LaGa2Sn (P4/mmm) was studied in r²SCAN, where its permittivity at 633 nm (ε1) equals -20 and its permittivity at 633 nm (ε2) equals 26.
Within r2SCAN+U, Mn2ZrNbO8 (Cmmm, orthorhombic) is found to have a permittivity at 633 nm (ε1) of 7.3 and a permittivity at 633 nm (ε2) of 0.56.
Within r²SCAN, Ca3PdP2 (Pnma, orthorhombic) is found to have a bulk over shear modulus of 1.76, a longitudinal sound speed of 5.36 km/s, a transverse sound speed of 3.05 km/s, a mean sound speed of 3.39 km/s, a Debye temperature of 357 K and a minimum lattice thermal conductivity of 0.80 W/(m K).
Y2MnNi2 (Immm, orthorhombic) was studied in r²SCAN, where its plasma frequency equals 2.95 eV, its rms Fermi velocity equals 2.87 ×10⁵ m/s, its resistivity times mean free path equals 17.3 ×10⁻¹⁶ Ω m², its lowest plasma frequency equals 2.28 eV, its highest plasma frequency equals 3.79 eV and its resistivity times mean free path along best axis equals 11.7 ×10⁻¹⁶ Ω m².
RhPd (P3m1, trigonal) was studied in r²SCAN, where its width of hyperbolic range equals 0.00 eV and its mean interband ε2 from 800 to 2500 nm equals 92.
Within r²SCAN, Fe6RhPt (P4/mmm, tetragonal) is found to have a net moment of 2.38 μB/atom.
ordered LaRh2Sn1.5Ge0.5 (P-4m2, tetragonal) was studied in r²SCAN, where its reflectance (450 nm) equals 45 %, its reflectance (550 nm) equals 49 %, its reflectance (633 nm) equals 47 % and its reflectance (650 nm) equals 47 %.
Within r2SCAN+U+rVV10, KBa2CrCl8 (P-1) is found to have a net moment of 0.00 μB/atom.
SrNi2Ga9 (P6/mmm, hexagonal) was studied in r²SCAN, where its permittivity at 633 nm (ε1) equals -16 and its permittivity at 633 nm (ε2) equals 35.
Ca2MnPtO6 (C2/m, monoclinic) was studied in r2SCAN+U, where its electron mass (at 14° from c) equals 1.1 m_e, its electron mass (along b) equals 1.2 m_e and its electron mass (at 14° from the normal to the bc plane) equals 1.6 m_e.
Within r²SCAN, La6Rh2IrN (R3, rhombohedral) is found to have a states at the Fermi level per eV per atom of its element (La 5d) of 0.40, a states at the Fermi level per eV per atom of its element (La 4f) of 0.035, a states at the Fermi level per eV per atom of its element (Rh 4d) of 0.11, a states at the Fermi level per eV per atom of its element (Ir 5d) of 0.089 and a states at the Fermi level per eV per atom of its element (N 2p) of 0.056.
ScAuZn2 (F-43m, cubic) was studied in r²SCAN, where its shear modulus equals 25.7 GPa, its Young's modulus equals 71.4 GPa, its Poisson ratio equals 0.39, its density equals 9.35 g/cm³, its hydrostatic bulk modulus equals 108 GPa and its universal anisotropy index equals 4.5.
Within r²SCAN, antiperovskite SrPt3P is found to have a plasma frequency of 3.66 eV, a rms Fermi velocity of 4.62 ×10⁵ m/s, a resistivity times mean free path of 18.4 ×10⁻¹⁶ Ω m², a lowest plasma frequency of 3.45 eV, a highest plasma frequency of 4.04 eV and a resistivity times mean free path along best axis of 14.1 ×10⁻¹⁶ Ω m².
Within r²SCAN, LiLa4CuO8 (Cmmm) is found to have a mean Bader charge (Li) of 0.89 e, a mean Bader charge (La) of 2.11 e, a mean Bader charge (Cu) of 1.27 e and a mean Bader charge (O) of -1.33 e.
Within r2SCAN+rVV10, Ba2TiSe4 (P21/m) is found to have an elastic constant (C11) of 47.9 GPa, an elastic constant (C12) of 15.2 GPa, an elastic constant (C13) of 30.1 GPa, an elastic constant (C22) of 53.9 GPa, an elastic constant (C23) of 19.6 GPa and an elastic constant (C33) of 67.3 GPa.
Within r²SCAN, Mn2Co2NiRhGa2 (P-4m2, tetragonal) is found to have an energy of formation of -0.40 eV/atom.